DFT results

When N2H4 adsorbed on Ru(10-15) precovered with 1.2 chd per nm² (1.69 nm² cell, chd: 1,3-cyclohexadiene) is calculated with rev-vdW-DF2, the nearest surface Ru distance from adsorbate N is 2.21 Å, the internal N-H bond length of the adsorbate is 1.03 Å and the internal N-N bond length of the adsorbate is 1.47 Å.